Cd4SnSe2Te3 (space group C2)
functional: PET-OMAD-S (machine-learned potential)
mean atomic volume: 26 Å^3/atom

Fe5O8, slab model of the (110) surface, about 10 Å thick
functional: DFT-PBEsol
E_vac − EF: 5.6 eV

monoclinic Pb7S3Se4 (space group No. 12), arsenic substituting for sulfur (AsS) (site 2 of 2), 1 in 9
functional: DFT (LDA)
calculated occupied-unoccupied gap: 0.000 eV

Ca2MgPt4Al3 (space group P-4m2)
functional: HISS
electronic DOS in a window of about ±0.4 eV centered on the Fermi energy: 0.310 states/eV per atom

orthorhombic BeHgS2 (space group No. 31), (010)-oriented surface, 22.9 Å film
functional: hybrid DFT (HSE06)
calculated band gap: 2.0 eV

Ti2InN (space group P63/mmc), Nb substituting for Ti, 1 in 16
functional: DFT (r2SCAN)
substitution energy E_sub: 1.0 eV

rhombohedral Sc2SiTe (space group No. 166), (10-10)-oriented surface, 6.8 Å film
functional: PET-MAD-S 1.6 (machine-learned potential)
surface energy: 1.0 J/m2

trigonal Ir2Cu3Al3 (space group No. 156), (11-20)-oriented surface, 4.2 Å film
functional: DFT-PBEsol
E_vac − EF: 4.6 eV

monoclinic PdPtSi2S6 (space group No. 8)
functional: DFT (r2SCAN)
calculated band gap: 1.4 eV

Pt2Bi3Te (space group P-3), Se substituting for Te, 1 in 6
functional: BEEF-vdW
electronic DOS in a window of about ±0.4 eV centered on the Fermi energy: 0.482 states/eV per atom

TaW2Mo (space group Fm-3m)
functional: PET-OMAD-S (machine-learned potential)
enthalpy of formation: -0.1 eV/atom

Ta2Mo2S7Te (space group P3m1), neutral Ta-on-Mo antisite (site 2 of 2), 36-atom cell
functional: SCAN+rVV10
electronic DOS in a window of about ±0.4 eV centered on the Fermi energy: 0.467 states/eV per atom